DFT-PBEsol run on AlZr2 (No. 140), uniaxial strain ε = +3% along [100] (remark: without LO-TO splitting) finished: highest optical phonon frequency at Γ = 396 cm^-1
DFT (r2SCAN) run on WSrBa2O6 (No. 225), lattice fixed to that of Ba2CaWO6 (remark: without LO-TO splitting) finished: highest optical phonon frequency at Γ = 916 cm^-1
DFT-PBEsol run on LaCO3F (P-62m) (remark: without LO-TO splitting) finished: highest optical phonon frequency at Γ = 1449 cm^-1
DFT (r2SCAN) run on ordered Mg0.5Zn0.5Se0.25Te0.75 (No. 115) (remark: without LO-TO splitting) finished: highest optical phonon frequency at Γ = 311 cm^-1
DFT-PBEsol run on Cs2Ge2O3 (No. 166) (remark: without LO-TO splitting) finished: highest optical phonon frequency at Γ = 622 cm^-1
PBEsol+D3(BJ)-ATM run on AuI (No. 12) (remark: without LO-TO splitting) finished: highest optical phonon frequency at Γ = 181 cm^-1
DFT (r2SCAN) run on Al3PAs2 (No. 156), uniaxial strain ε = +1% along [1-100] (remark: without LO-TO splitting) finished: highest optical phonon frequency at Γ = 434 cm^-1
DFT-PBEsol run on AuSr2 (No. 58), (010)-plane biaxial strain: +2.4% (remark: without LO-TO splitting) finished: highest optical phonon frequency at Γ = 130 cm^-1
MACE-MPA-0 (machine-learned potential) run on NbLu2LiO6 (No. 146) (remark: without LO-TO splitting) finished: highest optical phonon frequency at Γ = 700 cm^-1
DFT (r2SCAN) run on Ga2Au2MgSr (No. 164) (remark: without LO-TO splitting) finished: highest optical phonon frequency at Γ = 225 cm^-1
HSE06+D3(BJ) run on ordered ZnSi0.5Ge0.5Se3 (No. 146), uniaxial strain ε = -0.75% along [0001] (remark: without LO-TO splitting) finished: highest optical phonon frequency at Γ = 382 cm^-1
GFN1-xTB (tight binding) run on ordered PbSe0.5Te0.5 (No. 25) (remark: without LO-TO splitting) finished: highest optical phonon frequency at Γ = 140 cm^-1
hybrid DFT (HSE06) run on Li2NaSb (No. 160) (remark: without LO-TO splitting) finished: highest optical phonon frequency at Γ = 392 cm^-1
DFT-PBEsol run on ordered SnS0.5Se0.25Te0.25 (No. 160) (remark: without LO-TO splitting) finished: highest optical phonon frequency at Γ = 216 cm^-1
DFT (r2SCAN) run on CuCa2O4 (No. 139), lattice fixed to that of Sr2CuO4 (remark: without LO-TO splitting) finished: highest optical phonon frequency at Γ = 564 cm^-1
hybrid DFT (HSE06) run on C49-TiSi2, (100)-plane biaxial strain: -1% (remark: without LO-TO splitting) finished: highest optical phonon frequency at Γ = 485 cm^-1